{"formula": "triclinic Sb6 Se4 Te5", "sg": "P1", "case": "neutral antisite Te on the Se sublattice (site 2 of 4), supercell size: 30 atoms", "xc": "PBE+D3(BJ)", "mean outward shift of the defect site's first shell of neighbours [Å]": 0.093, "largest shift of a host atom [Å]": 0.136}
{"formula": "orthorhombic Mg1 Se1 Te4 Zn4(100) surface", "sg": "Imm2", "case": "thickness t = 4.4 Å", "xc": "GGA-PBE", "mean distance to the nearest neighbour [Å]": 2.561, "distance between the film's outermost nuclei [Å]": 3.390, "shortest distance between two atoms [Å]": 2.397}